Calculated properties

When NO adsorbed on fluorinated β-Ga2O3(010), with 2.9 terminal F and 8.7 bridging F per nm² (coverage 0.73 per nm², intact) is calculated with r²SCAN+rVV10 (remark: the surface is metastable, as it has a lower form), the min. d(N–Ga), adsorbate N to surface Ga is 2.26 angstrom and the largest change in d(N–O) from the free to the adsorbed molecule is -0.013 angstrom.
We ran HISS on an O vacancy with added H near the interface of amorphous SiO2 on amorphous InGaZnO4 (model 2) (6.6 Å into the amorphous InGaZnO4 from interface 1) (remark: one site in one model; the defect moves or rebonds away from this site; a lower structure may be missing; the passivant doesn't stay bonded at the defect; an unsure charge correction; its depth differs with its charge; not checked against measurements) and found that its reaction energy of passivation with H₂ as the atomic reservoir, E_F at midgap of amorphous InGaZnO₄ (negative if exothermic) is -1.67 eV.
When the etch step (*N)SiF3 + HF(g) + H2O(g) → *NH + H2O(g) + SiF4(g) (HF breaking the last Si-N back bond, with H2O as the proton's relay; once the site has reacted with 2 HF) on (0001) face of beta-Si₃N₄ bearing 6.0 fluorine atoms and 6.0 NH groups per square nanometer (1.50 nm² slab model) is calculated with rev-vdW-DF2//r²SCAN+rVV10 (remark: r2SCAN+rVV10 missed its lab check on barriers), the E_a (from the adsorbed state) is 1.15 eV, the E_TS (relative to separated reactants) is 0.17 eV and the reverse barrier from the adsorbed products is 1.63 eV.
We ran RPBE//rev-vdW-DF2 on the elementary step ScI₃* → ScI₂* + I* over Al/Sc-terminated Al₃Sc(111) with 16.4 Al adatoms per nm² (lateral cell area: 1.16 nm²) (remark: the barrier may be too high, as the path starts above the reactants' lowest state; the saddle has no imaginary mode on a rigid slab; the surface itself rearranges; the saddle is mainly another motion than the bond's breaking) and found that its E_TS relative to the gas-phase reactant is -1.33 eV and its TS energy shift, covered minus clean surface, gas-referenced is 0.22 eV.
We ran r2SCAN on an O atom (bonded to 3 In and 1 Zn; 3.64 Å from the defect) at an O vacancy (charge +2; the missing O was bonded to 3 In; nearest metals In at 1.8 Å, In at 2.4 Å, In at 2.5 Å, In at 3.2 Å and In at 3.3 Å) in amorphous mixed oxide of indium, gallium and zinc in the atomic proportions 10:1:1 (remark: not checked against measurements; a learned potential made the glass; without the cell's charged background, about 0.2 eV higher per unit of positive charge; with the core hole its sign may differ) and found that its initial-state ΔBE(O 1s) vs. the O mean in the defect-free film is 0.07 eV and its initial-state O 1s core-level binding energy shift relative to the same atom in the defect-free structure is -0.39 eV.
We ran HSE06 ΔSCF on r²SCAN+rVV10 geometries on a surface Zn atom (bonded to O and 2 F, and to N of the adsorbate; 0.1 Å below the adsorbate-free surface's top heavy atom) beside intact adsorbed SiMe3(NMe2) on fluorinated w-ZnO(101̄0), 11.9 F nm⁻² (adsorption density 0.75 nm⁻²) (remark: its lab check passed, but had no case like this; the surface is metastable, as it has a lower form; its calibration, in a metal, may not carry over; a bond of the surface opens) and found that its Zn 2p3/2 core ionization energy (relative to the vacuum level of the surface with no adsorbate, calibrated using one experimental peak) is 1028.74 eV.
When HBr on an otherwise clean Re(0001) surface (coverage 0.95 per nm², reacted: split into Br (on Re) and H (on Re), 1 Br-H bond opened) is calculated with rev-vdW-DF2 (remark: the same calculation in r2SCAN+rVV10 missed its lab check; other products may be lower), the adsorption energy of the reacted state relative to the gas-phase molecule (negative if exothermic) is -2.67 eV.
When a calcium-for-aluminum substitution complexed with a calcium-for-aluminum substitution in corundum (Al₂O₃) (charge -1, spin 1/2, about C1 symmetry, nucleus: O with 3 Al at 1.85 to 1.96 Å and 1 Ca at 2.40 Å, 2.2 Å from the atom with the most spin) is calculated with PBEsol on HSE06 geometries, the isotropic part of the ¹⁷O hyperfine tensor is -38.8 MHz, the anisotropic part b of the ¹⁷O hyperfine interaction (A∥ = a_iso + 2b) is -60.1 MHz, the C_Q(¹⁷O) is -5.17 MHz and the atomic spin population (Voronoi partitioning) is 0.378 electrons.
When a single interstitial Ag atom in a-Si₂N₂O (defect charge +1, E_F at mid-gap, mean over cells (lowest-energy site in each)) is calculated with r²SCAN+rVV10 on r²SCAN geometries (remark: not checked against measurements; a learned potential made the glass; the guest binds to a flaw of the glass in some cells), the formation energy in the Ag-rich limit (bulk Ag reference) is 1.51 eV and the solution energy (atomic Ag reference) is -1.66 eV.
We ran TASK on r²SCAN+rVV10 geometries on WZ AlN(0001) between (0001)-oriented ruthenium plates with no voltage across them (8 cation planes thick, hcp Ru strained to fit the film, abrupt single-domain model, with 1/3 H added for each outermost cation at its top interface, at the bottom electrode) (remark: the same calculation in r2SCAN+rVV10 missed its lab check; sensitive to the k-mesh; includes any change in the interface's bonding) and found that its ΔΦ_B for electrons (P away from electrode − P toward electrode) is -0.19 eV.
When Pbcn-phase HfO₂ with Al and V substituting 6.25% and 6.25% of the cations, respectively (relaxed lattice parameters and positions (zero stress), one Hf₂₈Al₂V₂O₆₄ SQS, no configurational averaging) is calculated with PBEsol (remark: not checked against measurements), the minimum pseudocubic lattice parameter is 4.858 angstrom, the intermediate edge length of the pseudocubic cell is 5.135 angstrom and the longest pseudocubic lattice parameter is 5.654 angstrom.
When the reaction Ti(N(CH3)2)2Cl2* → Ti(CH3NCH2)(N(CH3)2)Cl2* + H* on Si-terminated C54-TiSi2(111) precovered with 8.8 Cl per nm² (lateral cell area: 1.36 nm²) is calculated with harmonic transition-state theory on RPBE//rev-vdW-DF2 (remark: the barrier may be too high, as the path starts above the reactants' lowest state; the surface itself rearranges; counts from the reactant's rearranged layer; the top may be too high, as its layer is in a higher form than the reactant's; the search may have missed a lower arrangement of the layer; may include a further rebuilding of the surface; may be too fast, as any rise to the separated fragments isn't counted), the log10 of the reactive sticking probability at 300 °C, assuming no blocking by the layer is -28.0.
When the aqueous conversion of [In(C4H4O6)(OH)(H2O)4] (octahedral, singlet, ligand bound by 1 carboxyl O, protonated at alcohol O ×2) to [In(C4H4O6)(OH)(H2O)2] (octahedral, singlet, ligand bound by 1 alcohol OH and 2 carboxyl O, protonated at alcohol O and coordinated alcohol O) (balanced by liquid water; ligand, in any protonation state: L-tartrate) is calculated with ωB97M-V/SMD//B3LYP-D4 with no outer waters (remark: not checked against measurements), the standard Gibbs energy change at 25 °C is -7.0 kJ/mol.
We ran r²SCAN+rVV10 on BCl₃ on clean sphalerite-structure ZnS(110) (molecular adsorption, coverage 0.82 nm⁻²) and found that its energy cost of deforming the surface to its adsorbed geometry is 0.49 eV, its adsorbate strain energy (distortion/interaction analysis) is 1.56 eV, its interaction energy of the deformed adsorbate and surface is -2.99 eV, its nonlocal vdW term of the adsorption energy is -0.36 eV, its ΔZPVE upon adsorption is 0.01 eV and its largest harmonic wavenumber of the adsorbed species is 759 cm-1.
We ran r²SCAN on HSE06 geometries on a molybdenum-for-zirconium substitution in monoclinic ZrO₂ (charge 0, spin 1, about C1 symmetry, nucleus: Zr with 7 O at 2.05 to 2.28 Å, 3.43 Å from the atom with the most spin) (remark: not checked against measurements) and found that its ⁹¹Zr quadrupole coupling constant C_Q is -21.1 MHz.
When an O atom (bonded to 4 In; 3.24 Å from the defect) at interstitial H (charge -1; as a hydroxyl; nearest metals In at 2.5 Å, Zn at 2.5 Å, In at 2.6 Å, In at 2.7 Å and In at 3.0 Å) in amorphous In-Zn-O with In:Zn = 2:1 is calculated with HSE06 on r²SCAN geometries (remark: such values missed their lab check; a learned potential made the glass; it may ionize in a larger cell; metals trap two of the electrons, and in HSE06 such forms are almost never as stable as charge +1), the C_Q(¹⁷O) is -1.63 MHz.
When a Ga atom (bonded to 4 O at 1.83 to 1.90 Å) in amorphous Ga-Zn oxide (Ga:Zn = 1:1) (defect-free, quenched sample 3) is calculated with r²SCAN with semicore states (remark: such values missed their lab check; a learned potential made the glass), the quadrupole interaction constant C_Q of the ⁷¹Ga nucleus is 23.2 MHz.
We ran DD-PBE0 on HSE06 geometries on Fe on Ga's site next to interstitial N in wurtzite GaN (P63mc) (charge -1, spin 3/2, about Cs symmetry) and found that its total spin population on the Fe atoms is 2.96 electrons, its total spin population on the Ga atoms is 0.06 electrons and its total spin population on the N atoms is -0.02 electrons.
We ran optB88-vdW//rev-vdW-DF2 on the reaction Al(N(CH3)2)3* → Al(N(CH3)2)2* + N(CH3)2* on Al/Ni-terminated NiAl(110) precovered with 3.0 (EtCp) per nm² (lateral cell area: 1.64 nm²) (remark: the same calculation in rev-vdW-DF2 missed its lab check on clean surfaces' barriers; it may split as it lands; the layer rearranges into a higher form than its reference, and a lower one may exist) and found that its E_a from the adsorbed reactant is 2.27 eV.
When Ir(100) with adsorbed CH₃CCH is calculated with rev-vdW-DF2 (remark: this method missed its lab check on binding energies), the Gibbs adsorption energy within the harmonic approximation at 200 °C and 10 Pa is -2.36 eV, the Gibbs adsorption energy within the harmonic approximation at 300 °C and 10 Pa is -2.09 eV and the Gibbs adsorption energy within the harmonic approximation at 400 °C and 10 Pa is -1.82 eV.
When Nb migration by the vacancy mechanism in W2C (P-31m) (on W's site, paired with a vacancy of W) is calculated with r2SCAN (remark: not checked against measurements), the vacancy–solute binding energy, positive for attraction is 0.04 eV.
We ran DD-r²SCAN on an oxygen interstitial complexed with a titanium-for-silicon substitution in 4H-SiC (ground-state structure at each charge state q) (remark: not checked against measurements) and found that its (0/2−) level relative to the valence band maximum is 2.66 eV, its pressure coefficient of the (0/-2) transition level relative to the valence band maximum is 0 meV/GPa and its pressure coefficient of the (0/-2) transition level relative to the conduction band, as depth below the CBM is 3 meV/GPa.
We ran ωB97X-D3(BJ) on the product complex of the gas-phase protolysis MoO2(acac)2 + HI → MoO2(acac)I + Hacac (singlet; Hacac: acetylacetone (enol), acac: acetylacetonate) and found that its entropy relative to the separated reactants at 298 K and 1 bar is -137.2 J/(mol K) and its net Hirshfeld charge on the first reactant moiety is 0.09 e.
When F_O in amorphous In-Ga-Zn-O (In:Ga:Zn = 5:1:6) (O site with Ga–O = 1.84 Å and In–O = 2.06, 2.16 Å before defect formation, E_F = E_CBM, chemical potentials from ½F₂ and ½O₂) is calculated with DD-PBE0 (remark: a learned potential made the glass; not checked against measurements; one site in one model; includes a lasting rearrangement of the glass), the E_form, charge state +1 is -0.80 eV.